First-principles data

Q: What does r²SCAN+rVV10 give for Zr-doped monoclinic HfO2 (P21/c) with 50% of cation sites substituted (σ = 0, single SQS configuration, Hf16Zr16O64)?
A: The average effective coordination number of Zr is 6.7, the average first-shell bond length of Zr is 2.140 Å, the average effective coordination number of Hf is 6.7, the average first-shell bond length of Hf is 2.129 Å, the average effective coordination number of O is 3.4 and the average first-shell bond length of O is 2.135 Å.

Q: What does r²SCAN+rVV10 give for Zr-substituted perovskite SrTiO3 (1 Zr on Ti sites per 4 formula units) (P1 film in (111) orientation, strained +2% along both in-plane directions) (remark: not checked against measurements; for one orientation of the dopants)?
A: The effective CN of Zr atoms is 6, the maximum displacement of zirconium atoms from their ideal sites is 0.05 Å, the average bond length dav of Ti is 1.949 Å, the smallest nearest-neighbor distance around Ti is 1.847 Å, the effective CN of Ti atoms is 5.4 and the maximum displacement of titanium atoms from their ideal sites is 0.18 Å.

Task: estimate the r²SCAN+rVV10 result for monoclinic (P21/c) ZrO2 with uncompensated vacancies on 1.56% of the O sites (clamped to the polar phase's (111) plane at +2% biaxial strain, in its own lowest orientation, Zr32O63 cell).
Answer: average effective coordination number of Zr 6.6, average first-shell bond length of Zr 2.140 Å, average effective coordination number of O 3.4 and average first-shell bond length of O 2.137 Å

Q: What does r²SCAN+rVV10 give for P42/nmc ZrO2 containing 3.12% uncompensated V_O per O site (epitaxially constrained to the polar phase's +2% biaxially strained (111) plane, in its own most stable orientation, Zr32O62 cell)?
A: The average effective coordination number of Zr is 6.2, the average first-shell bond length of Zr is 2.149 Å, the average effective coordination number of O is 3.2 and the average first-shell bond length of O is 2.148 Å.

Q: What does r²SCAN+rVV10 give for non-polar orthorhombic (Pbcn) HfO2 with Zr on 50% of the cation sites, with the dopants filling adjacent cation planes in turn, normal to the polar phase's a axis (Hf16Zr16O64 supercell, cell shape and volume relaxed to zero stress)?
A: The average effective coordination number of Zr is 5.8, the average first-shell bond length of Zr is 2.093 Å, the average effective coordination number of Hf is 5.8, the average first-shell bond length of Hf is 2.084 Å, the average effective coordination number of O is 2.9 and the average first-shell bond length of O is 2.088 Å.

Q: What does r²SCAN+rVV10 give for perovskite BaZrO3 ((110) film at +2% biaxial strain, space group Ibam) (remark: not checked against measurements)?
A: The effective CN of Zr atoms is 6, the maximum displacement of zirconium atoms from their ideal sites is 0.00 Å and the maximum displacement of oxygen atoms from their ideal sites is 0.10 Å.

Task: estimate the r²SCAN+rVV10 result for monoclinic (P21/c) ZrO2 (clamped to the polar phase's (001) plane at -1% biaxial strain, in its own lowest orientation).
Answer: average effective coordination number of Zr 6.7, average first-shell bond length of Zr 2.133 Å, average effective coordination number of O 3.4 and average first-shell bond length of O 2.132 Å

Q: What does r²SCAN+rVV10 give for the layered Ruddlesden-Popper perovskite Sr2ZrO4 (Pbca phase, (001) film at a biaxial misfit strain of -2%) (remark: not checked against measurements)?
A: The effective CN of Zr atoms is 6, the maximum displacement of zirconium atoms from their ideal sites is 0.00 Å and the maximum displacement of oxygen atoms from their ideal sites is 0.43 Å.

Q: What does r²SCAN+rVV10 give for polar orthorhombic (Pca21) HfO2 with Zr on 75% of the cation sites (σ = 0, single SQS configuration, Zr24Hf8O64)?
A: The average effective coordination number of Zr is 6.8, the average first-shell bond length of Zr is 2.146 Å, the average effective coordination number of Hf is 6.8, the average first-shell bond length of Hf is 2.134 Å, the average effective coordination number of O is 3.4 and the average first-shell bond length of O is 2.142 Å.

Q: What does r²SCAN+rVV10 give for tetragonal (P42/nmc) ZrO2 with N on 3.12% of the anion sites and H on 3.12% of the anion sites (stress-free, Zr32O60N2H2 cell)?
A: The average effective coordination number of Zr is 6.8, the average first-shell bond length of Zr is 2.158 Å, the average effective coordination number of O is 3.4, the average first-shell bond length of O is 2.159 Å, the average effective coordination number of H is 3.1 and the average first-shell bond length of H is 2.156 Å.

Task: estimate the r²SCAN+rVV10 result for Zr-substituted perovskite SrTiO3 (1 Zr on Ti sites per 4 formula units) ((110)-oriented film, in-plane lattice parameters fixed to those of SrRuO3, space group P1) (remark: not checked against measurements; for one orientation of the dopants).
Answer: effective CN of Zr atoms 6, maximum displacement of zirconium atoms from their ideal sites 0.03 Å, average bond length dav of Ti 1.945 Å, smallest nearest-neighbor distance around Ti 1.881 Å, effective CN of Ti atoms 5.8 and maximum displacement of titanium atoms from their ideal sites 0.11 Å

Task: estimate the r²SCAN+rVV10 result for a (110) superlattice composed of the perovskites SrTiO3 and SrZrO3 (1/1 cation-layer sequence, zero stress, sp. gr. P21) (remark: not checked against measurements).
Answer: effective CN of Zr atoms 6, maximum displacement of zirconium atoms from their ideal sites 0.04 Å, average bond length dav of Ti 1.932 Å, smallest nearest-neighbor distance around Ti 1.815 Å, effective CN of Ti atoms 5.2 and maximum displacement of titanium atoms from their ideal sites 0.20 Å

Task: estimate the r²SCAN+rVV10 result for antipolar orthorhombic (Pbca) ZrO2 with N on 6.25% of the anion sites and compensating vacancies on 3.12% of the O sites (stress-free, Zr32O58N4 cell).
Answer: average effective coordination number of Zr 6.6, average first-shell bond length of Zr 2.149 Å, average effective coordination number of O 3.4, average first-shell bond length of O 2.147 Å, average effective coordination number of N 3.8 and average first-shell bond length of N 2.159 Å

Task: estimate the r²SCAN+rVV10 result for monoclinic P21/c ZrO2 with 3.12% anion-site N doping and 1.56% of O sites vacant for charge compensation (epitaxially constrained to the polar phase's +2% biaxially strained (111) plane, in its own most stable orientation, Zr32O61N2 cell).
Answer: average effective coordination number of Zr 6.6, average first-shell bond length of Zr 2.139 Å, average effective coordination number of N 3.8, average first-shell bond length of N 2.127 Å, average effective coordination number of O 3.4 and average first-shell bond length of O 2.137 Å

Task: estimate the r²SCAN+rVV10 result for layer-doped antipolar Pbca HfO2 (75% Zr on a cation basis, filling in turn neighboring cation planes whose normal is the polar phase's b axis) (Zr24Hf8O64 supercell, cell shape and volume relaxed to zero stress).
Answer: average effective coordination number of Zr 6.8, average first-shell bond length of Zr 2.149 Å, average effective coordination number of Hf 6.9, average first-shell bond length of Hf 2.137 Å, average effective coordination number of O 3.5 and average first-shell bond length of O 2.144 Å

Task: estimate the r²SCAN+rVV10 result for Zr-substituted rutile TiO2 (1 Zr_Ti per 8-f.u. cell) (C2 film in (001) orientation, strained +2% along both in-plane directions) (remark: not checked against measurements).
Answer: effective CN of Zr atoms 6, maximum displacement of zirconium atoms from their ideal sites 0.04 Å and maximum displacement of oxygen atoms from their ideal sites 0.13 Å

Task: estimate the r²SCAN+rVV10 result for the perovskite modification of SrZrO3 (orthorhombic Pnma film, (111) epitaxy, isotropic in-plane strain 0%) (remark: not checked against measurements).
Answer: effective CN of Zr atoms 6, maximum displacement of zirconium atoms from their ideal sites 0.00 Å and maximum displacement of oxygen atoms from their ideal sites 0.45 Å

Q: What does r²SCAN+rVV10 give for P42/nmc-phase HfO2 with 25% Zr on the cation sublattice, dopants filling neighbouring cation planes one by one, the planes normal to the b axis of the polar phase (Hf24Zr8O64 supercell, cell shape and volume relaxed to zero stress)?
A: The average effective coordination number of Zr is 6.8, the average first-shell bond length of Zr is 2.158 Å, the average effective coordination number of Hf is 6.6, the average first-shell bond length of Hf is 2.138 Å, the average effective coordination number of O is 3.3 and the average first-shell bond length of O is 2.143 Å.

Q: What does r²SCAN+rVV10 give for the layered Ruddlesden-Popper perovskite Ca2ZrO4 (Pbca phase, (001) film at a biaxial misfit strain of -2%) (remark: not checked against measurements)?
A: The effective CN of Zr atoms is 6, the maximum displacement of zirconium atoms from their ideal sites is 0.00 Å and the maximum displacement of oxygen atoms from their ideal sites is 0.62 Å.

Q: What does r²SCAN+rVV10 give for the layered Ruddlesden-Popper perovskite Ba3Zr2O7 ((001) film at -2% biaxial strain, space group Ccce) (remark: not checked against measurements)?
A: The effective CN of Zr atoms is 6, the maximum displacement of zirconium atoms from their ideal sites is 0.03 Å and the maximum displacement of oxygen atoms from their ideal sites is 0.18 Å.

Task: estimate the r²SCAN+rVV10 result for a (100) superlattice of rutile TiO2 and ZrO2 (5 and 1 cation planes in turn, stress-free, space group P2) (remark: not checked against measurements; the rutile cell can't hold a distortion that may lower it).
Answer: effective CN of Zr atoms 6, maximum displacement of zirconium atoms from their ideal sites 0.00 Å and maximum displacement of oxygen atoms from their ideal sites 0.14 Å